{"formula": "tetragonal Au₃IrY₄", "sg": "P4/mmm", "xc": "r²SCAN", "compression modulus [GPa]": 103}
{"formula": "orthorhombic AlTaB₄", "sg": "Immm", "xc": "r²SCAN", "compression modulus [GPa]": 251}
{"formula": "rhombohedral Zn₂BiSbO₆", "sg": "R3", "xc": "r²SCAN", "compression modulus [GPa]": 114}
{"formula": "rhombohedral Ag₄LaCa₂Ba", "sg": "R3̄m", "xc": "r²SCAN", "compression modulus [GPa]": 34}
{"formula": "tetragonal InZnPd₂", "sg": "P4/mmm", "xc": "r²SCAN", "compression modulus [GPa]": 145}
{"formula": "wurtz-stannite ZnAg₂SiS₄", "xc": "r²SCAN", "compression modulus [GPa]": 67}
{"formula": "monoclinic ScYO₂Se", "sg": "P2₁/m", "xc": "r²SCAN", "compression modulus [GPa]": 89}
{"formula": "CaTiSb(PO4)3", "sg": "R3c", "xc": "r²SCAN", "compression modulus [GPa]": 84}
{"formula": "cubic Ni₂₀Fe₃B₆", "sg": "Fm3̄m", "xc": "r²SCAN", "compression modulus [GPa]": 242}
{"formula": "tetragonal PtIr₂Nb", "sg": "P4/mmm", "xc": "r²SCAN", "compression modulus [GPa]": 317}
{"formula": "BaAgZnF6", "sg": "C2", "xc": "r²SCAN", "compression modulus [GPa]": 56}
{"formula": "orthorhombic AgCu₅Y₆", "sg": "Cmmm", "xc": "r²SCAN", "compression modulus [GPa]": 74}
{"formula": "tetragonal Al₄Au₂LaSi", "sg": "P4/nmm", "xc": "r²SCAN", "compression modulus [GPa]": 109}
{"formula": "monoclinic MgNa₄Si₂Te₆", "sg": "C2", "xc": "r2SCAN+rVV10", "compression modulus [GPa]": 26}
{"formula": "tetragonal Al₄Zn₃Ca", "sg": "P4/mmm", "xc": "r²SCAN", "compression modulus [GPa]": 72}
{"formula": "monoclinic PtNi₂Ti₃", "sg": "P2/m", "xc": "r²SCAN", "compression modulus [GPa]": 177}